Calculated properties

r2SCAN+D4 gives SbSF [Pmc21] a cell volume per atom of 22 Å3/atom. HSE06 hybrid DFT predicts that Pr5Si3O12N [P63/m] (remark: 4f levels left out) has a calculated lowest direct bandgap of 3.34 eV. HSE06 hybrid DFT predicts that ThCuLiSe3 [Cmcm] has a calculated bandgap of 2.7 eV. r2SCAN+rVV10 gives KCd4P3 [R-3m] an incompressibility of 47 GPa.